Calculations on the reaction Ge-Ge + H2S → Ge-SH + H-Ge of one molecule with one Ge-Ge bond in a-GeSe (single site chosen for a low-energy TS: bond length 2.6 Å, Ge under attack bound to 2 Se and 1 Ge, departing Ge bound to 2 Se and 2 Ge with angles of 103°, 110° and 127° to that bond) with rev-vdW-DF2 on r2SCAN+rVV10 geometries (remark: barely checked against measurements; a learned potential made the glass; other bonds change too; probably about 0.2 eV too low, to judge by coupled cluster on molecules; includes a lasting rearrangement of the glass) yield a relative TS energy ΔE$_{TS}$ (w.r.t. the gas-phase reactant and guest-free glass) of 0.72 eV.

Calculations on the reaction Si-H + HBr → Si-Br + H2 of one molecule with one Si-H bond in hydrogenated amorphous SiCN with 21 atomic percent hydrogen (simulated as Si$_{46}$N$_{32}$C$_{26}$H$_{28}$) (lowest value found among bonds of this type) with PBE0-D3(BJ) on r2SCAN+rVV10 geometries (remark: barely checked against measurements; the glass is a bond-switching model; this glass's gap and easiest reactions may be those of defects; probably about 0.2 eV too low, to judge by coupled cluster on molecules; the molecule may have easier ways to react) yield a relative TS energy ΔE$_{TS}$ (w.r.t. the gas-phase reactant and guest-free glass) of 0.09 eV.

Calculations on the reaction Si-C + CH3OH → Si-OCH3 + H-C of one molecule with one Si-C bond in hydrogenated amorphous silicon carbide (SiC:H) with 42% H (modelled as Si40C44H60) (at one 1.88 Å bond picked for a low transition state, with the attacked Si bonded to 4 C, and the leaving C to 4 Si at angles of 85°, 119° and 137° to the bond) with r2SCAN+rVV10 (remark: barely checked against measurements; the glass is a bond-switching model; other bonds change too; probably about 0.2 eV too low, to judge by coupled cluster on molecules; the attacked bond doesn't fully break) yield a relative TS energy ΔE$_{TS}$ (w.r.t. the gas-phase reactant and guest-free glass) of 1.10 eV and an activation energy E$_{a}$ from the lowest-energy pre-reaction state at the bond of 1.38 eV.

With PBE0-D3(BJ) on r2SCAN+rVV10 geometries, we obtain for the reaction Si-O + H2S → Si-SH + H-O of one molecule with one Si-O bond in p-OSG (SiCOH) with 2 CH3 per 3 Si (cell composition Si$_{27}$C$_{18}$O$_{45}$H$_{54}$) (attack at the Si of one SiO3C1 unit, 1.62 Å bond taken as typical, leaving O shared by 2 Si with a bridging angle of 141°) (remark: barely checked against measurements; the glass is a bond-switching model; probably about 0.2 eV too low, to judge by coupled cluster on molecules) a relative TS energy ΔE$_{TS}$ (w.r.t. the gas-phase reactant and guest-free glass) of 1.70 eV and an activation energy E$_{a}$ from the lowest-energy pre-reaction state at the bond of 2.02 eV.

With ωB97M-V//r2SCAN+rVV10, we obtain for the ligand transfer O* + SOF2 → O-SOF* + F*, which hands F to a top In atom (originally bonded to 5 O) on clean bixbyite In$_{2}$O$_{3}$(111) (surface area of 1.78 nm² per cell) (remark: not checked against measurements; a higher saddle may lie on the way) a transition-state energy vs. reactants at infinite separation of 0.01 eV and a reverse barrier of 0.95 eV.

With r2SCAN+rVV10, we obtain for the reaction Ga-O + NH3 → Ga-NH2 + H-O of one molecule with one Ga-O bond in a-InGaZnO$_{4}$ (one scissile bond (2 Å, chosen for a low TS), attacked Ga center bound to 5 O, leaving-group O to 2 Ga and 2 In at 93°, 100° and 121° to the scissile bond) (remark: barely checked against measurements; a learned potential made the glass; other bonds change too; probably about 0.2 eV too low, to judge by coupled cluster on molecules; the search is unsure in glasses with a metal; the attacked bond doesn't fully break) a relative TS energy ΔE$_{TS}$ (w.r.t. the gas-phase reactant and guest-free glass) of 0.26 eV.

With r2SCAN on r2SCAN+rVV10 geometries, we obtain for the reaction Si-H + H2 → Si-H + H2 of one molecule with one Si-H bond in amorphous Si$_{52}$N$_{56}$H$_{16}$ (a model of Si-rich SiN:H at 13 at.% H concentration) (at one 1.5 Å bond picked for a low transition state, with the attacked Si bonded to 1 H, 1 N and 2 Si, and the leaving H to 1 Si) (remark: barely checked against measurements; the glass is a bond-switching model; probably about 0.2 eV too low, to judge by coupled cluster on molecules; a higher saddle may lie on the way) a relative TS energy ΔE$_{TS}$ (w.r.t. the gas-phase reactant and guest-free glass) of 2.45 eV and an activation energy E$_{a}$ from the lowest-energy pre-reaction state at the bond of 0.96 eV.

Calculations on the reaction Si-O + H2S → Si-SH + H-O of one molecule with one Si-O bond in borophosphosilicate glass with three B and two P to 14 Si (modelled as Si28B6P4O75) (at one 1.6 Å bond picked for a low product, with the attacked Si bonded to 4 O, and the leaving O to 1 B and 1 Si at an angle of 140° to the bond) with r2SCAN on r2SCAN+rVV10 geometries (remark: barely checked against measurements; the glass is a bond-switching model; probably about 0.2 eV too low, to judge by coupled cluster on molecules) yield a relative TS energy ΔE$_{TS}$ (w.r.t. the gas-phase reactant and guest-free glass) of 2.36 eV and an activation energy E$_{a}$ from the lowest-energy pre-reaction state at the bond of 2.42 eV.

Calculations on the etch step (*Si)3SiBr + Cl(g) → Si-Cl-Si, with the radical bridging the two atoms whose bond has parted (Cl• breaking the Si-Si back bond) on Si(111), with one Br on each top Si atom (1.15 nm² cell) with RPBE//r2SCAN+rVV10 (remark: r2SCAN+rVV10 missed its lab check on barriers; a higher saddle may lie on the way; a lower path may exist; any barrier to the etchant's arrival is left out; semilocal DFT tends to lower or remove radicals' barriers; the saddle covers only a later part of the step; without the halogen atom's spin-orbit coupling) yield a transition-state energy vs. reactants at infinite separation of 1.29 eV.

Calculations on the reaction Al-O + H2O → Al-OH + H-O of one molecule with one Al-O bond in a-LaAlO$_{3}$ (at one 1.76 Å bond picked for a low transition state and for a low product, with the attacked Al bonded to 4 O, and the leaving O to 2 Al and 1 La at angles of 95° and 121° to the bond) with r2SCAN on r2SCAN+rVV10 geometries (remark: barely checked against measurements; a learned potential made the glass; other bonds change too; probably about 0.2 eV too low, to judge by coupled cluster on molecules; the search is unsure in glasses with a metal; the attacked bond doesn't fully break; the energy may include a settling of the glass) yield a relative TS energy ΔE$_{TS}$ (w.r.t. the gas-phase reactant and guest-free glass) of -0.11 eV.

Calculations on the etch step (*N)2SiF2 + Cl(g) → (*N)SiClF2 + *N• (Cl• breaking the Si-N back bond, from the Si side; once the site has reacted with 1 HF; the site also has a dative bond to *NH2) on β-Si$_{3}$N$_{4}$(0001) (θ_F = 6.0 nm⁻², θ_NH = 6.0 nm⁻²) (surface area of 1.50 nm² per cell) with rev-vdW-DF2//r2SCAN+rVV10 (remark: r2SCAN+rVV10 missed its lab check on barriers; any barrier to the etchant's arrival is left out; semilocal DFT tends to lower or remove radicals' barriers; the saddle covers only a later part of the step; the saddle may be that of another motion; without the halogen atom's spin-orbit coupling) yield a transition-state energy vs. reactants at infinite separation of -0.26 eV.

Calculations on the reaction Sn-O + CH3OH → Sn-OCH3 + H-O of one molecule with one Sn-O bond in a-SnO$_{2}$ (breaking one 1.93 Å bond, chosen for its low saddle-point energy, between an attacked Sn with 5 O ligands and a leaving O linking 2 Sn at an angle of 141°) with r2SCAN on r2SCAN+rVV10 geometries (remark: barely checked against measurements; a learned potential made the glass; other bonds change too; probably about 0.2 eV too low, to judge by coupled cluster on molecules; the search is unsure in glasses with a metal; the attacked bond doesn't fully break) yield a relative TS energy ΔE$_{TS}$ (w.r.t. the gas-phase reactant and guest-free glass) of 1.88 eV and an activation energy E$_{a}$ from the lowest-energy pre-reaction state at the bond of 0.60 eV.

Calculations on the reaction Si-O + H2 → Si-H + H-O of one molecule with one Si-O bond in low-density amorphous SiO$_{2}$ (for one representative 1.61 Å Si–O bond, attacked Si coordinated by 4 O, leaving O by 2 Si, Si–O–Si angle 125°) with rev-vdW-DF2 on r2SCAN+rVV10 geometries (remark: barely checked against measurements; the glass is a bond-switching model; probably about 0.2 eV too low, to judge by coupled cluster on molecules; leaves out any barrier to the bond's final parting) yield a relative TS energy ΔE$_{TS}$ (w.r.t. the gas-phase reactant and guest-free glass) of 2.52 eV and an activation energy E$_{a}$ from the lowest-energy pre-reaction state at the bond of 2.55 eV.

Calculations on the reaction Hf-N + H2 → Hf-H + H-N of one molecule with one Hf-N bond in a-Hf$_{2}$Si$_{2}$O$_{5}$N$_{2}$ (one reaction site chosen for its low-lying saddle point, scissile bond 2.05 Å, target Hf with a first shell of 4 O and 1 N, leaving N with 1 Si and 2 Hf at 99° and 122° to the scissile bond) with r2SCAN+rVV10 (remark: barely checked against measurements; a learned potential made the glass; probably about 0.2 eV too low, to judge by coupled cluster on molecules; the search is unsure in glasses with a metal; the attacked bond doesn't fully break) yield a relative TS energy ΔE$_{TS}$ (w.r.t. the gas-phase reactant and guest-free glass) of 0.66 eV and an activation energy E$_{a}$ from the lowest-energy pre-reaction state at the bond of 0.23 eV.

With r2SCAN on r2SCAN+rVV10 geometries, we obtain for the reaction B-N + HCl → B-Cl + H-N of one molecule with one B-N bond in non-crystalline sp² BN (breaking one 1.44 Å bond, chosen for its low saddle-point energy, between an attacked B with 3 N ligands and a leaving N linking 3 B at 106° and 112° to the bond) (remark: barely checked against measurements; the glass is a bond-switching model; probably about 0.2 eV too low, to judge by coupled cluster on molecules; the highest of 2 saddles) a relative TS energy ΔE$_{TS}$ (w.r.t. the gas-phase reactant and guest-free glass) of -0.20 eV.

Calculations on the reaction Te-O + NH3 → Te-NH2 + H-O of one molecule with one Te-O bond in a-TeO$_{2}$ (one bond selected for low E$_{product}$, r = 2.12 Å, θ(Te–O–Te) = 141°, nearest neighbors of attacked Te: 4 O, of leaving O: 2 Te) with r2SCAN+rVV10 (remark: barely checked against measurements; a learned potential made the glass; probably about 0.2 eV too low, to judge by coupled cluster on molecules; the highest of 2 saddles) yield a relative TS energy ΔE$_{TS}$ (w.r.t. the gas-phase reactant and guest-free glass) of 1.22 eV.

With r2SCAN+rVV10, we obtain for the reaction Zr-O + NH3 → Zr-NH2 + H-O of one molecule with one Zr-O bond in amorphous ZrSiO4 (mean over 3 typical bonds) (remark: barely checked against measurements; a learned potential made the glass; probably about 0.2 eV too low, to judge by coupled cluster on molecules; the search is unsure in glasses with a metal; at some sites the attacked bond doesn't fully break; at some sites it includes a lasting rearrangement of the glass) a relative TS energy ΔE$_{TS}$ (w.r.t. the gas-phase reactant and guest-free glass) of 2.02 eV.

With rev-vdW-DF2 on r2SCAN+rVV10 geometries, we obtain for the reaction Si-N + CH3OH → Si-OCH3 + H-N of one molecule with one Si-N bond in a-SiBCN containing 8 at.% H (Si$_{28}$B$_{24}$N$_{54}$C$_{8}$H$_{10}$ cell) (at a typical 1.78 Å bond making Si–N–Si angles of 111° and 122°, target Si bonded to 4 N, leaving N to 3 Si) (remark: barely checked against measurements; the glass is a bond-switching model; other bonds change too; this glass's gap and easiest reactions may be those of defects; probably about 0.2 eV too low, to judge by coupled cluster on molecules) a relative TS energy ΔE$_{TS}$ (w.r.t. the gas-phase reactant and guest-free glass) of 2.27 eV and an activation energy E$_{a}$ from the lowest-energy pre-reaction state at the bond of 0.86 eV.

Calculations on the reaction Y-O + NH3 → Y-NH2 + H-O of one molecule with one Y-O bond in a-Y$_{2}$O$_{3}$ (at one 2.33 Å Y–O bond chosen for a low-energy product, with the attacked Y bonded to 7 O and the leaving O bonded to 4 Y at 103°, 132° and 139° to the bond) with r2SCAN on r2SCAN+rVV10 geometries (remark: barely checked against measurements; a learned potential made the glass; other bonds change too; probably about 0.2 eV too low, to judge by coupled cluster on molecules; the search is unsure in glasses with a metal; includes a lasting rearrangement of the glass) yield a relative TS energy ΔE$_{TS}$ (w.r.t. the gas-phase reactant and guest-free glass) of 0.78 eV.

Calculations on the reaction Ti-O + CH3OH → Ti-OCH3 + H-O of one molecule with one Ti-O bond in a-TiO$_{2}$ (at a typical 1.96 Å bond making Ti–O–Ti angles of 99° and 102°, target Ti bonded to 6 O, leaving O to 3 Ti) with PBE0-D3(BJ) on r2SCAN+rVV10 geometries (remark: barely checked against measurements; a learned potential made the glass; other bonds change too; probably about 0.2 eV too low, to judge by coupled cluster on molecules; the search is unsure in glasses with a metal; the attacked bond doesn't fully break) yield a relative TS energy ΔE$_{TS}$ (w.r.t. the gas-phase reactant and guest-free glass) of 3.85 eV.

With r2SCAN on r2SCAN+rVV10 geometries, we obtain for the reaction W-O + H2S → W-SH + H-O of one molecule with one W-O bond in a-WO$_{3}$ (breaking one 1.94 Å bond, chosen for its low saddle-point energy, between an attacked W with 5 O ligands and a leaving O linking 2 W at an angle of 105°) (remark: barely checked against measurements; a learned potential made the glass; other bonds change too; its cells are open ones, with large voids; probably about 0.2 eV too low, to judge by coupled cluster on molecules; the search is unsure in glasses with a metal; the attacked bond doesn't fully break; counted from a lower form of the glass) a relative TS energy ΔE$_{TS}$ (w.r.t. the gas-phase reactant and guest-free glass) of 0.04 eV.

Calculations on the reaction Si-OH + H2S → Si-SH + H2O of one molecule with one Si-OH bond in amorphous SiO$_{2}$ with one OH group per six Si atoms (Si$_{36}$O$_{75}$H$_{6}$ model) (lowest value found among bonds of this type) with PBE0-D3(BJ) on r2SCAN+rVV10 geometries (remark: barely checked against measurements; the glass is a bond-switching model; probably about 0.2 eV too low, to judge by coupled cluster on molecules) yield a relative TS energy ΔE$_{TS}$ (w.r.t. the gas-phase reactant and guest-free glass) of 1.24 eV.

Calculations on the reaction Si-O + NH3 → Si-NH2 + H-O of one molecule with one Si-O bond in a-HfSiO$_{4}$ (lowest value found among bonds of this type) with r2SCAN+rVV10 (remark: barely checked against measurements; a learned potential made the glass; probably about 0.2 eV too low, to judge by coupled cluster on molecules; the search is unsure in glasses with a metal; the attacked bond doesn't fully break) yield a relative TS energy ΔE$_{TS}$ (w.r.t. the gas-phase reactant and guest-free glass) of -0.09 eV.